Computed values

crystal; space group; theory; volume [Å3/atom]
Ca3Rh8In; R3m; r²SCAN; 17